When triclinic (N2H5)2(C2N8) (P-1) is calculated with r2SCAN+rVV10, the Bader volume averaged over C sites is 6.4 Å3, the Bader volume averaged over H sites is 2.7 Å3 and the Bader volume averaged over N sites is 13.6 Å3. When hexagonal BaHgSn (P63/mmc) is calculated with DFT-r2SCAN, the Bader volume averaged over Ba sites is 30.0 Å3, the Bader volume averaged over Hg sites is 33.8 Å3 and the Bader volume averaged over Sn sites is 38.8 Å3. We ran DFT-r2SCAN on orthorhombic rubidium tetracyanoplatinate(II) (Imma) and found that its Bader volume averaged over Rb sites is 27.3 Å3, its Bader volume averaged over Pt sites is 22.1 Å3, its Bader volume averaged over C sites is 11.5 Å3 and its Bader volume averaged over N sites is 22.3 Å3. When monoclinic K2Mg2S3 (C2/c) is calculated with r2SCAN+rVV10, the Bader volume averaged over K sites is 21.5 Å3, the Bader volume averaged over Mg sites is 6.4 Å3 and the Bader volume averaged over S sites is 40.3 Å3. When orthorhombic AgFeF4 (Cmcm) is calculated with r2SCAN+U, the Bader volume averaged over Ag sites is 20.3 Å3, the Bader volume averaged over Fe sites is 7.1 Å3 and the Bader volume averaged over F sites is 13.7 Å3. When triclinic C10H13ClN3O3P (P-1) is calculated with r2SCAN+rVV10, the Bader volume averaged over C sites is 9.2 Å3, the Bader volume averaged over H sites is 6.4 Å3, the Bader volume averaged over P sites is 3.4 Å3, the Bader volume averaged over O sites is 16.4 Å3, the Bader volume averaged over N sites is 15.8 Å3 and the Bader volume averaged over Cl sites is 29.8 Å3. When orthorhombic V3AlN (Cmcm) is calculated with DFT-r2SCAN, the Bader volume averaged over V sites is 11.5 Å3, the Bader volume averaged over Al sites is 15.7 Å3 and the Bader volume averaged over N sites is 9.6 Å3. When tetragonal LiCu2AsSe4 (I-42m) is calculated with DFT-r2SCAN, the Bader volume averaged over Li sites is 3.9 Å3, the Bader volume averaged over Cu sites is 15.3 Å3, the Bader volume averaged over As sites is 19.0 Å3 and the Bader volume averaged over Se sites is 31.0 Å3. We ran r2SCAN+rVV10 on triclinic C28H18Cl6 (P-1) and found that its Bader volume averaged over C sites is 10.4 Å3, its Bader volume averaged over H sites is 6.4 Å3 and its Bader volume averaged over Cl sites is 30.2 Å3. When tetragonal zinc tin antimonide (I-42d) is calculated with r2SCAN+rVV10, the Bader volume averaged over Zn sites is 18.9 Å3, the Bader volume averaged over Sn sites is 30.2 Å3 and the Bader volume averaged over Sb sites is 37.6 Å3. We ran r2SCAN+rVV10 on orthorhombic BiPaCl2F6 (Pmmn) and found that its Bader volume averaged over Bi sites is 20.0 Å3, its Bader volume averaged over Pa sites is 15.7 Å3, its Bader volume averaged over Cl sites is 30.5 Å3 and its Bader volume averaged over F sites is 15.3 Å3. When tetragonal LaPtAuCd2 (I4mm) is calculated with DFT-r2SCAN, the Bader volume averaged over La sites is 22.3 Å3, the Bader volume averaged over Pt sites is 25.5 Å3, the Bader volume averaged over Au sites is 26.6 Å3 and the Bader volume averaged over Cd sites is 19.6 Å3.